At the optB88-vdW level, a neutral indium monovacancy in Ta₂NbIn₂S₆ (space group #5) (33-atom cell) shows a density of states within about 0.4 eV of the Fermi level of 0.359 states/eV per atom.

At the DFT (PBEsol) level, a phosphorus-on-oxygen substitution in a sheet of OsTlOCl₄ (1 in 4) shows a density of states within about 0.4 eV of the Fermi level of 0.482 states/eV per atom.